Calculated properties

- amorphous Ga-Zn-O with Ga:Zn = 1:1, Ga atom (bonded to 4 O; 3.81 Å from the defect) at an O vacancy holding one H (charge -1; as H on metal; the missing O was bonded to 1 Ga and 3 Zn; nearest metals Zn at 1.7 Å, Ga at 1.7 Å, Zn at 1.8 Å, Zn at 2.1 Å and Zn at 3.7 Å): r²SCAN (remark: not checked against measurements; a learned potential made the glass; it may ionize in a larger cell; metals trap two of the electrons; without the cell's charged background, about 0.2 eV higher per unit of positive charge; with the core hole its sign may differ) initial-state ΔBE(Ga 1s) vs. the Ga mean in the defect-free film -0.27 eV, Ga 1s BE shift (initial state only, same atom, defective minus pristine) 0.01 eV
- a-InGaZnO (In:Ga:Zn = 1:4:1), Ga atom (bonded to 4 O; 3.58 Å from the defect) (the higher in shift of 2 such) at an O vacancy (charge +2; the missing O was bonded to 2 Ga and 2 Zn; nearest metals Ga at 2.0 Å, Zn at 2.4 Å, Ga at 2.8 Å, Zn at 2.9 Å and Zn at 3.3 Å): r²SCAN (remark: not checked against measurements; a learned potential made the glass; without the cell's charged background, about 0.2 eV higher per unit of positive charge; with the core hole its sign may differ) initial-state ΔBE(Ga 1s) vs. the Ga mean in the defect-free film 0.36 eV, Ga 1s BE shift (initial state only, same atom, defective minus pristine) 0.36 eV